Computed values

| Compound | Space group | System | Functional | Remark | Result |
|---|---|---|---|---|---|
| amorphous mixed oxide of indium, gallium and zinc in the atomic proportions 1:1:4 | - | Zn atom (bonded to 5 O; to 4 O without the defect; 3.79 Å from the defect) at an O vacancy holding one H (charge -1; as H on metal; the missing O was bonded to 1 In and 3 Zn; nearest metals Ga at 1.5 Å, In at 1.8 Å, Zn at 2.5 Å, Zn at 2.6 Å and Zn at 3.3 Å) | r²SCAN | such values missed their lab check; a learned potential made the glass; metals trap two of the electrons, and in HSE06 such forms are almost never as stable as charge +1 | quadrupole coupling C_Q of ⁶⁷Zn 15.7 MHz; field-gradient asymmetry η 0.52 |
| the gas-phase reaction Al(C2H5)2(dmap) → Al(C2H5)2 + dmap | - | dmap: 1-dimethylamino-2-propoxide | rev-vdW-DF2//PBE0-D3(BJ) | not checked against measurements | reaction enthalpy at 298 K 502.9 kJ/mol |
| alpha-aluminium oxide | R-3c, rhombohedral | Pt atom occupying an Al lattice site, q = +1, defect density 1×10²⁰ cm⁻³, without phonon-carrier scattering, orientational average | HSE06 (partly with r2SCAN force constants) + T-matrix and Boltzmann transport | the same calculation in r2SCAN missed its lab check on dopants that give free carriers; the defect's scattering is probably a little low | reduction of the lattice thermal conductivity at 300 K 34 %; added thermal resistivity at 300 K 14 m K/kW |
| the first intermediate in the aqueous cleavage of the Ge-Ge bond of GeH(OH)2-GeH3 (a cluster model of germanium) by OH⁻ | - | 3 further explicit waters, etchant at 1 mol/L, associative path; at this point: adduct | ωB97M-V/SMD//B3LYP-D4 | - | Ge-Ge Wiberg bond order (bond to the leaving group) 0.92; intrinsic atomic orbital charge on the central Ge 1.03 e; intrinsic atomic orbital charge on the leaving Ge 0.22 e |
| β-gallia | C2/m, monoclinic | complex of a native O interstitial and a native O interstitial, charge -1, spin 1/2, about Ci symmetry, nucleus: Ga with 4 O at 1.84 to 1.88 Å, 2.48 Å from the atom with the most spin, mean of 2 alike | r2SCAN on HSE06 geometries | this charge is never the stable one; the isotropic part lacks core polarization; in a test radical the isotropic part was over 25% off the all-electron value | isotropic ⁶⁹Ga hyperfine coupling a -8.59 MHz; axial ⁶⁹Ga hyperfine coupling b (A∥ = a + 2b) 0.86 MHz |
| Ti solute at the (21-31) twin boundary in hexagonal close-packed Ru | - | area per solute atom of 0.93 nm² | r²SCAN | not checked against measurements; the host has moments that may be an artifact | free-surface segregation energy from a substitutional site in bulk Ru (negative if bound) (solute at its most stable site on either fracture surface) -0.86 eV |
| CoSi2 | Fm-3m | Al on Co's site, rich limits set by the pure elements or spontaneous vacancies, ignoring other compounds | RPBE on r2SCAN geometries | not checked against measurements | solution energy (Co-rich, Al from bulk Al) 2.24 eV; solution energy (Si-rich, Al from bulk Al) 1.01 eV |
| the reaction CH3OH* → CH2OH* + H* on Al/Ni-terminated NiAl(110) | - | - | harmonic transition-state theory on rev-vdW-DF2 | this method missed its lab check on barriers | log10 of the forward rate constant in s⁻¹ (200 °C) -1.5; log10 of the forward rate constant in s⁻¹ (300 °C) 0.8; log10 of the forward rate constant in s⁻¹ (400 °C) 2.5; log10 of the backward rate constant in s⁻¹ (300 °C, per site at unit coverages) 5.4; log10 of the reaction probability per collision from the gas (300 °C) -9.2 |
| zinc(II) selenide (ZnSe) | - | P atom occupying a Zn lattice site | r²SCAN | - | Bader charge of the P atom (defect charge +3) 0.54 e; Bader charge of the P atom (defect charge +2) 0.48 e; Bader charge of the P atom (defect charge +1) 0.47 e; Bader charge of the P atom (defect charge 0) 0.28 e; Bader charge of the P atom (defect charge -1) 0.04 e |
| low quartz (silicon dioxide) | - | complex of a B atom occupying a Si lattice site and a C atom occupying a Si lattice site, lowest-energy configuration for each charge state | DD-r2SCAN | the supercell may bias an open shell's anisotropy; not checked against measurements | slope of the formation energy with tensile biaxial strain in the (001) plane (charge 0) 72 meV/%; slope of the formation energy with tensile strain under uniaxial stress along [100] (charge 0, minimum over orientations) -1 meV/%; slope of the formation energy with tensile strain under uniaxial stress along [100] (charge 0, maximum over orientations) 76 meV/% |
| gas-phase dissociative electron attachment e⁻ + CuCp(thf) → Cu(thf) + Cp⁻ | - | thf: tetrahydrofuran | r2SCAN-D4//ωB97X-D3(BJ) | not checked against measurements | thermochemical threshold energy at 0 K 1.40 eV |
| Ga + Sb system (two neutral atoms in free space) | - | lowest state found, impact parameter b = 0, vs. E_cm | scalar-relativistic r2SCAN | not checked against measurements | distance of closest approach (at 1000 eV) 0.644 Å; distance of closest approach (at 3000 eV) 0.4608 Å |
| one added water molecule (whole or as two hydroxyls) in amorphous InGaZnO4 (cooled at 270 K/ps) | - | Fermi level at the conduction band minimum, against water vapour | HISS | a learned potential made the glass; not checked against measurements, and a related check on crystals missed; without dispersion | standard deviation over sites beside voids of the formation energy (charge 0, as two hydroxyls) 0.37 eV; standard deviation over sites beside voids of the formation energy (charge 0, as a whole molecule) 0.24 eV |
| Si(100)-(2×1) with every dimer capped by one OH and one H, the OH groups aligned on one side of the row | - | surface O atom (bonded to H and Si, and to Al of the adsorbate; donating an H bond to O; level with the adsorbate-free surface's top heavy atom) beside intact adsorbed AlEt3, 0.85 nm⁻² coverage | r2SCAN on r2SCAN+rVV10 geometries | - | Bader charge of O (ground state) -1.56 e; Bader charge of O (with the core hole, counting its charge) -0.96 e |
| solid C8H18Cl4Si2 (SMILES CC(C)(C)[Si](Cl)(Cl)[Si](Cl)(Cl)C(C)(C)C) | - | crystalline molecular solid, P-1 symmetry, primitive-cell Z = 1 | rev-vdW-DF2 | this method missed its lab check on differences between like compounds; this functional's sublimation energies depend on the pseudopotentials | static sublimation energy (no vibrations) 100.2 kJ/mol; sublimation enthalpy at 298 K 96.0 kJ/mol; energy to separate the crystal into unrelaxed molecules 101.1 kJ/mol; energy change of a free molecule on relaxing from its shape in the crystal -0.9 kJ/mol |
| CF2_ads on iridium (111) | - | - | rev-vdW-DF2 | this method missed its lab check | formation energy (against HF(g), CH4(g) and H2(g)) 1.85 eV |